Simulation summary

## 4H-silicon carbide, phosphorus–magnesium complex (P_Si–Mg_Si), 4H polytype, charge 0, spin 1/2, on the quasi-cubic site of Si and the quasi-cubic site of Si, about C1 symmetry, nucleus: Si with 4 C at 1.85 to 1.89 Å, 1.85 Å from the atom with the most spin
HSE06 results
remark: the isotropic part lacks core polarization
principal ²⁹Si hyperfine value (smallest in size): 28.6 MHz
principal ²⁹Si hyperfine value (middle in size): 28.8 MHz
principal ²⁹Si hyperfine value (largest in size): 30.1 MHz

## zinc-blende SiGe [F-43m], interstitial vanadium (V, which isn't a vacancy), an ordered alloy, charge 0, spin 1/2, about C3v symmetry, nucleus: Si with 4 Ge at 2.40 Å, 8.21 Å from the atom with the most spin, mean of 6 alike
HSE06 results
remark: the ground state is unsure; the isotropic part lacks core polarization
principal ²⁹Si hyperfine value (smallest in size): 6.29 MHz
principal ²⁹Si hyperfine value (middle in size): 6.44 MHz
principal ²⁹Si hyperfine value (largest in size): 6.87 MHz

## sinoite (disilicon dinitride oxide), manganese atom occupying a silicon lattice site, charge -2, spin 5/2, about C1 symmetry, nucleus: Si with 1 O at 1.64 Å and 3 N at 1.64 to 1.75 Å, 3.0 Å from the atom with the most spin
HSE06 results
remark: the isotropic part lacks core polarization
principal ²⁹Si hyperfine value (smallest in size): -2.98 MHz
principal ²⁹Si hyperfine value (middle in size): -3.27 MHz
principal ²⁹Si hyperfine value (largest in size): -4.72 MHz

## low quartz (silica), hafnium–aluminum complex (Hf_Si–Al_Si), charge 0, spin 1/2, about C1 symmetry, nucleus: Si with 4 O at 1.60 to 1.62 Å, 5.46 Å from the atom with the most spin
HSE06 results
remark: HSE06, which gave the structure, may spread the hole too far; the isotropic part lacks core polarization
principal ²⁹Si hyperfine value (smallest in size): 0.31 MHz
principal ²⁹Si hyperfine value (middle in size): 0.96 MHz
principal ²⁹Si hyperfine value (largest in size): 1.00 MHz

## diamond cubic Si [Fd-3m], interstitial Cl, charge 0, spin 1/2, about C2 symmetry, nucleus: Si with 4 Si at 2.30 to 2.38 Å, 2.37 Å from the atom with the most spin, mean of 2 alike
HSE06 results
remark: the cell is far too small for this state; sensitive to the k-mesh; the isotropic part lacks core polarization
principal ²⁹Si hyperfine value (smallest in size): -18.1 MHz
principal ²⁹Si hyperfine value (middle in size): -18.3 MHz
principal ²⁹Si hyperfine value (largest in size): -21.2 MHz

## β-silicon nitride, rhodium in an interstitial position, charge +2, spin 1/2, about Ci symmetry, nucleus: Si with 4 N at 1.70 to 1.78 Å, 2.84 Å from the atom with the most spin, mean of 2 alike
HSE06 results
remark: the isotropic part lacks core polarization
principal ²⁹Si hyperfine value (smallest in size): 1.83 MHz
principal ²⁹Si hyperfine value (middle in size): 3.44 MHz
principal ²⁹Si hyperfine value (largest in size): 3.60 MHz